Simulation summary

Ba3SrO4 (Pm-3m) by PBE (remark: doubtful: it includes the strain energy of another functional's geometry) => energy of mixing ΔE_mix (reference states: SrO and BaO, both in space group Fm-3m) 30.87 meV/atom